Computed values

Calculations on Fe3Co2Ni7 in C2 (-1% biaxial strain in the (001) plane) with PBEsol yield a V/N of 10.4 Å³ per atom.
Calculations on Pt2Co3Si4 in P3m1, trigonal with r2SCAN yield an enthalpy of formation of -0.22 eV per atom.
Calculations on KGaS2 in I-42d, tetragonal with r2SCAN yield an electron effective mass m* of 0.40 mₑ.
With mBEEF, we obtain for LaTeO in Cmce, orthorhombic (ε_biax = +1.5% in the (001) plane) a near-Fermi-level density of states (DOS, window half-width ≈ 0.4 eV) of 0.183 states/eV per atom.
Calculations on BaPbSn2O6 in Pmm2 (-3% biaxial strain in the (010) plane) with r2SCAN yield a V/N of 13.4 Å³ per atom.
With r2SCAN, we obtain for MgVBr6 in R-3, rhombohedral (ε_biax = +1.5% in the (0001) plane) a near-Fermi-level density of states (DOS, window half-width ≈ 0.2 eV) of 0.531 states/eV per atom, a spin polarization P close to the Fermi level of 99.61 %, a largest local magnetic moment (spin contribution) of 1.413 μ_B, an energy relative to the unstrained structure of 1.747 meV/atom and an average in-plane normal stress (+ tensile, − compressive) of 0.692 GPa.
Calculations on Fe2Pd6CuAg in Cm, monoclinic with LDA yield a calculated energy band gap of 0.00 eV.
Calculations on Fe2WCSn in P4/mmm, tetragonal (ε_biax = +2% in the (001) plane) with PBEsol yield a calculated energy band gap of 0.00 eV.
Calculations on CuNCO in Cm, monoclinic (uniaxial strain ε = +2.4% along [010]) with r2SCANh yield a calculated direct gap Eg,dir of 3.808 eV.
With v2-sregTM, we obtain for AgNi2VS4 in P-42m, tetragonal (remark: doubtful: the average over energy may be far from the value at the Fermi level itself, and can even change the other way) a near-Fermi-level density of states (DOS, window half-width ≈ 0.2 eV) of 0.607 states/eV per atom.
With RS-DDH, we obtain for C6H6INO in P21 a calculated direct gap Eg,dir of 5.948 eV.
Calculations on RhSn4 in P3121 (+1% biaxial strain in the (11-20) plane) with PBEsol yield a V/N of 23.0 Å³ per atom.
With vdW-DF-cx, we obtain for C4H8CuN2O4 in P2_1/c, monoclinic (6 GPa) a calculated energy band gap of 0.66 eV.
Calculations on Ca2Pd4As3Sb in P-4m2, tetragonal with r2SCAN yield a calculated energy band gap of 0.00 eV.
Calculations on TiNbW2C3 in Cm, monoclinic with r2SCAN yield a near-Fermi-level density of states (DOS, window half-width ≈ 0.2 eV) of 0.285 states/eV per atom.
Calculations on KHS in Pmc2_1, orthorhombic with HSE06 yield an electron effective mass m* of 0.50 mₑ.